rev-vdW-DF2 run on bilayer of boron phosphide on MoSSe (S-Mo-Se from the bottom) midway between AbA Bc and AbA Ca stacking, stacking listed bottom to top, anions in uppercase, layers strained to a common in-plane lattice constant (remark: not checked against measurements; sensitive to the choice of valence shells) finished: energy referenced to the AbA Bc stacking configuration = 29.89 meV per unit cell, vertical separation between the closest atomic planes of neighboring layers = 3.538 Å